Compound & Symmetry & Case & Theory & Remark & Volume [Å³ per atom] \\
\hline
PdTeO$_{3}$ & P2$_{1}$/m & under biaxial strain of +2% in the (001) plane & r2SCAN+rVV10 & - & 15 \\
In$_{3}$PtLaMg & Pmma & under biaxial strain of -1.5% in the (001) plane & r²SCAN & - & 23 \\
In$_{4}$TeS$_{3}$ & Pm & - & r²SCAN & - & 27 \\
Sc$_{4}$PSeS$_{2}$ & P2/m & under biaxial strain of -2% in the (100) plane & r²SCAN & - & 18 \\
InNbZrC & P-3m1 & - & GGA-PBEsol & - & 17 \\
In5BP4Sb2 & Pm & - & r²SCAN & - & 26 \\
Zr$_{4}$Se$_{3}$S & C2 & - & r²SCAN & - & 20 \\
CuAg$_{2}$PO$_{4}$ & P1 & [001] axis strained uniaxially by -1.6% & GGA-PBEsol & - & 12 \\
MnAgTe$_{2}$ & R3m & - & SevenNet-l3i5 (machine-learned potential) & not the ground state & 28 \\
Hg$_{2}$Cd$_{2}$S$_{3}$Se & Pm & under biaxial strain of -1.5% in the (010) plane & LDA & - & 24 \\
MgZn3Se3Te & Amm2 & - & r2SCAN-L & - & 25 \\
spinel zinc gallium oxide & - & under biaxial strain of +1% in the (001) plane & r²SCAN & - & 10 \\
Hg5ZnS2Te4 & Cm & - & PET-OMat-S (machine-learned potential) & - & 32 \\
Pb4Zn2Se3Te3 & C2/m & at 3 GPa & SevenNet-0 (machine-learned potential) & - & 27 \\
In$_{5}$N$_{3}$As$_{2}$ & I4/mmm & pressure: 3 GPa & r²SCAN & - & 17 \\
AlZn$_{2}$O$_{4}$ & I4/mmm & - & GGA-PBEsol & - & 10 \\
TiRu$_{4}$Nb$_{3}$ & I4/mmm & - & AM05 & - & 15 \\
CuPd$_{5}$ & P-62m & - & HSEsol & - & 14 \\
Ti$_{4}$Bi$_{2}$NaCsO$_{12}$ & Amm2 & under biaxial strain of -1.5% in the (001) plane & HSE & - & 14 \\
VTa$_{3}$C$_{4}$ & Pm-3m & [001] axis strained uniaxially by +0.8% & PET-OMat-S (machine-learned potential) & - & 11 \\
AuCoO2 & P63/mmc & -0.75% uniaxial strain along [0001] & GGA-PBEsol & - & 11 \\
In$_{3}$BN$_{2}$As$_{2}$ & Cm & - & r²SCAN & - & 18 \\
Al$_{4}$Cu$_{3}$NiTa$_{4}$ & Amm2 & pressure: 10 GPa & GGA-PBEsol & - & 13 \\
Ni$_{11}$Hf$_{9}$ & I4/m & - & MACE-MPA-0 (machine-learned potential) & - & 16 \\